DFT results

## bare Ru(0001) slab, surface Ru atom (bonded to H and 9 Ru, and to C of the adsorbate; level with the adsorbate-free surface's top heavy atom) beside intact adsorbed MeCHO, coverage 0.99 per nm²
r2SCAN ΔSCF on r2SCAN+rVV10 geometries results
remark: at best metastable, as a reacted form is lower
Fermi-referenced Ru 3d5/2 XPS binding energy calibrated to a single measured peak: 279.80 eV
Ru 3d5/2 binding energy shift relative to the substrate peak: -0.20 eV
Ru 3d5/2 initial-state shift vs. the substrate line: -0.22 eV
final-state term of ΔE_B(Ru 3d5/2) relative to the substrate peak: 0.02 eV